{"formula": "KMgBr3", "sg": "R3m, No. 160", "xc": "r2SCAN meta-GGA", "D_calc [g/cm3]": 3.00}
{"formula": "Ti3Os", "sg": "Pm-3n, No. 223", "xc": "GGA-PBE", "D_calc [g/cm3]": 8.77, "energy relative to competing phases [meV per atom]": 49, "atomisation energy per atom [eV atom⁻¹]": 6.37, "total density of states (TDOS) at EF [per eV per atom]": 1.18}
{"formula": "LiSi2BO6", "sg": "C2/c", "xc": "r²SCAN+rVV10", "D_calc [g/cm3]": 2.59, "energy relative to competing phases [meV per atom]": 19, "atomisation energy per atom [eV atom⁻¹]": 6.33}
{"formula": "TiOF", "sg": "Pmn2_1, No. 31", "experimental value": "TiOF (rutile, P42/mnm): density = 4.22 g/cm³ (X-ray density, X-ray cell)", "xc": "r2SCAN meta-GGA", "D_calc [g/cm3]": 3.96, "energy relative to competing phases [meV per atom]": 34, "atomisation energy per atom [eV atom⁻¹]": 6.15}
{"formula": "K2Mn3S4", "sg": "Cm, No. 8", "experimental value": "K2Mn3S4 (orthorhombic): density = 2.83 g/cm³ (single crystal, X-ray)", "xc": "r2SCAN meta-GGA", "D_calc [g/cm3]": 2.99, "energy relative to competing phases [meV per atom]": 26, "atomisation energy per atom [eV atom⁻¹]": 3.85}
{"formula": "BaB2Se4", "sg": "I4/m, No. 87", "xc": "r2SCAN meta-GGA", "D_calc [g/cm3]": 4.68, "energy relative to competing phases [meV per atom]": 56, "atomisation energy per atom [eV atom⁻¹]": 4.32}
{"formula": "cubanite (CuFe2S3)", "experimental value": "density = 4.076 g/cm³ (cubanite, 298 K, calculated from X-ray cell)", "xc": "r2SCAN meta-GGA", "D_calc [g/cm3]": 4.09, "energy relative to competing phases [meV per atom]": -17, "atomisation energy per atom [eV atom⁻¹]": 4.24}
{"formula": "Y2Ir5B4", "sg": "P4/mmm, No. 123", "xc": "r2SCAN meta-GGA", "D_calc [g/cm3]": 12.80, "energy relative to competing phases [meV per atom]": 276, "atomisation energy per atom [eV atom⁻¹]": 6.79, "total density of states (TDOS) at EF [per eV per atom]": 0.40}
{"formula": "LiV2O4", "sg": "Fd-3m, No. 227", "xc": "r²SCAN+U", "D_calc [g/cm3]": 4.09}
{"formula": "P4O7", "sg": "P-1, No. 2", "xc": "r²SCAN+D4", "D_calc [g/cm3]": 2.51, "energy relative to competing phases [meV per atom]": 124}
{"formula": "Fe2Sn3S6", "sg": "P31m", "xc": "r2SCAN meta-GGA", "D_calc [g/cm3]": 4.15, "energy relative to competing phases [meV per atom]": 87, "atomisation energy per atom [eV atom⁻¹]": 3.77}
{"formula": "K2TiSiO5", "sg": "C2/m, No. 12", "xc": "r2SCAN meta-GGA", "D_calc [g/cm3]": 2.38, "energy relative to competing phases [meV per atom]": 40, "atomisation energy per atom [eV atom⁻¹]": 5.60}
{"formula": "CoOF", "sg": "Pnma", "case": "no spin", "xc": "r²SCAN+U", "D_calc [g/cm3]": 5.50}
{"formula": "Na3Mn2Cl8", "sg": "C2/c, No. 15", "xc": "r²SCAN+U", "D_calc [g/cm3]": 2.51, "energy relative to competing phases [meV per atom]": 38, "total density of states (TDOS) at EF [per eV per atom]": 0.13}
{"formula": "P2S2I4", "sg": "C2/m, No. 12", "xc": "r²SCAN+D4", "D_calc [g/cm3]": 3.33, "energy relative to competing phases [meV per atom]": 34}
{"formula": "YZrNS2", "sg": "Fddd, No. 70", "xc": "r2SCAN meta-GGA", "D_calc [g/cm3]": 4.15, "atomisation energy per atom [eV atom⁻¹]": 6.11}